transition-state theory on ωB97M-V//r2SCAN+rVV10 run on amorphous SiO2 film surface with an areal OH density of 4.1/nm², tetrakis(dimethylamido)hafnium adsorbed on a full inhibitor layer of trimethoxy(phenyl)silane (bound by SiPh(OMe)3 + H* → SiC8H11O2* + CH4O; 2.1 per nm²), less one molecule per cell,, cell footprint 1.45 nm², gas pressure set to 10 Pa (remark: not checked against measurements; one patch of a glass that a learned potential made; the reference layer relaxed to a lower form; the slab has a lower form; with estimated vibrations) finished: log10 of the equilibrium fractional coverage by the intact molecule, ignoring reactions (250 °C) = -5.4
rev-vdW-DF2//r2SCAN+rVV10 run on bare Ru(0001) surface, reaction HfCl4 → HfCl3* + Cl* at a full inhibitor layer of ethanol (bound by EtOH → C2H5O* + ½ H2; 5.7 per nm²), less one molecule per cell,, cell footprint 1.57 nm² (remark: not checked against measurements; a higher saddle may lie on the way; an unconfirmed saddle; the inhibitors move aside, over an unknown barrier) finished: transition-state energy (relative to the separated reactants) = -2.28 eV, shift of the transition-state energy by the inhibitor (inhibited less uninhibited surface, each at its best site) = 0.05 eV
r2SCAN on r2SCAN+rVV10 geometries run on fluorosilicate glass (SiOF) with 7% F (modelled as Si36F8O68), reaction Si-O + H2O → Si-OH + H-O of one molecule with one Si-O bond, at one 1.62 Å bond picked as typical, with the attacked Si bonded to 4 O, and the leaving O to 2 Si at an angle of 150° to the bond (remark: barely checked against measurements; the glass is a bond-switching model; probably about 0.2 eV too low, to judge by coupled cluster on molecules) finished: transition-state energy (relative to the free gas and the empty glass) = 1.48 eV, activation barrier (from the molecule's lowest state beside the bond) = 1.78 eV
HSE06 ΔSCF on r2SCAN+rVV10 geometries run on H/Si(100)-(2×1) (1 ML, one H per dimer atom), Ru atom (in O3Ru; bonded to 3 O, and to 2 Si of the surface) of reacted RuO4 (split into O2Ru (on Si) and 2 × O (on Si)), adsorbed at an areal density of 0.85/nm² (remark: not checked against measurements; other products may be lower; less sure, as electrons probably drifted into a level that the hole pulls down; less sure for a transition metal in a compound) finished: core-level Ru 3d5/2 binding-energy shift (relative to Ru bonded to 4 O in gaseous RuO4) = -11.82 eV
r2SCAN on HSE06 geometries run on monoclinic InGaZnO4 (P2/m), pair made of F in an interstitial position and F in an interstitial position, Ga and Zn ordered in rows, charge -1, spin 1/2, about Cs symmetry, nucleus: O with 2 Zn at 1.91 to 2.04 Å and 2 Ga at 1.93 to 2.05 Å, 2.44 Å from the atom with the most spin, mean of 2 alike (remark: this charge is never the stable one) finished: quadrupole coupling eQVzz/h of ¹⁷O = -1.64 MHz, net spin on the atom (in its Voronoi cell) = 0.065 electrons
PBE0-D3(BJ)/SMD//B3LYP-D4 run on reaction H3PO4 + SiH(OH)2(OSiH3) → P(O)(OH)2(OSiH(OH)2) + SiH3(OH) in aqueous solution, purely implicit solvation in pure water, undissociated molecules at 1 M (remark: checked against only a few measurements) finished: Gibbs energy of reaction at 25 °C = 11.8 kJ/mol
HSE06-D3(BJ)//r2SCAN+rVV10 with a ωB97M-V cluster correction run on H-covered Ge(001)-2×1, strained by −1.5% in its plane, reaction H* + H* → H2(g) (recombinative desorption) at the two atoms of one dimer (Ge-H and Ge-H), 2.48 nm² cell (remark: r2SCAN+rVV10 missed its lab check on barriers) finished: activation barrier = 2.57 eV, reverse barrier (from the adsorbed products) = 1.17 eV
transition-state theory with Eckart tunneling on ωB97M-V//ωB97X-D3(BJ) run on addition MoOCl3(g) + BH3(g) → MoH(BH2O)Cl3(g) (remark: not checked against measurements; part of the path wasn't followed, so the barrier may be higher; overstated, as the saddle lies below the reactants; may be far slower at low pressure) finished: log10 of the rate constant in cm³ molecule⁻¹ s⁻¹ (100 °C, high-pressure limit) = -11.6, log10 of the rate constant in cm³ molecule⁻¹ s⁻¹ (200 °C, high-pressure limit) = -12.0, log10 of the rate constant in cm³ molecule⁻¹ s⁻¹ (300 °C, high-pressure limit) = -12.3, log10 of the rate constant in cm³ molecule⁻¹ s⁻¹ (400 °C, high-pressure limit) = -12.5
ωB97M-V//ωB97X-D3(BJ) run on gas-phase ion-pair dissociation e⁻ + AsOBr → AsBr⁺ + O⁻ + e⁻ (remark: not checked against measurements) finished: thermochemical threshold energy at 0 K = 12.28 eV
r2SCAN+rVV10 run on β-ZrF4(-111) surface, reaction Zr(hfac)2* + F* + Hhfac(g) → Zr(hfac)3* + HF(g) at a top Zr atom (originally bonded to 6 F), simulation cell with a 1.80 nm² cross-section parallel to the surface (remark: not checked against measurements; a state may be metastable) finished: reaction energy of the ligand's uptake = -0.08 eV
optB88-vdW//rev-vdW-DF2 run on loss of one H atom from adsorbed CH2NH2 to the Mo(110) surface, leaving CHNH2* and H* (remark: the same calculation in rev-vdW-DF2 missed its lab check) finished: activation barrier from the adsorbed reactant = 0.65 eV
r2SCAN+rVV10 run on AlH3(NMe3) adsorbed on bare C54-TiSi2(001), 0.64 intact molecules per nm² (remark: the thin slab distorts; the surface is metastable, as it has a lower form) finished: deformation energy of the surface = 0.27 eV, deformation energy of the adsorbate = 1.21 eV, interaction energy of the deformed adsorbate and surface = -3.80 eV, nonlocal dispersion term of the adsorption energy = -0.42 eV
RPBE//r2SCAN+rVV10 run on Al(111) slab, initially bare, with N surface coverage of 4.8 atoms per square nanometre, simulation cell with a 0.83 nm² cross-section parallel to the surface (remark: a rebuilt layer, which a real surface needn't reach; r2SCAN+rVV10 missed its lab check on level shifts) finished: work function = 3.91 eV, change in work function from the unmodified surface = -0.11 eV
PBE0-D3(BJ)//ωB97X-D3(BJ) run on the gas-phase dissociative ionization e⁻ + C6H5I → Ph⁺ + I + 2 e⁻, parent molecule: iodobenzene finished: thermochemical threshold energy at 0 K = 11.10 eV
scalar-relativistic r2SCAN run on single gas-phase pair of neutral P and Sc atoms, lowest-energy state found, μ > 0 for Sc(δ+) polarity finished: dipole moment (1 Å apart) = 2.21 D, dipole moment (1.1 Å apart) = 2.44 D, dipole moment (1.2 Å apart) = 2.49 D, dipole moment (1.3 Å apart) = -0.85 D, dipole moment (1.4 Å apart) = 0.61 D, dipole moment (1.5 Å apart) = 1.67 D
r²SCAN run on trigonal Pt2Al3 (P-3m1), Pt vacancy (remark: this method missed its lab check on diffusion in compounds; a lower path may exist) finished: migration barrier (along c) = 3.07 eV, activation energy of diffusion, formation plus migration (along c, stoichiometric crystal at 300 °C) = 4.70 eV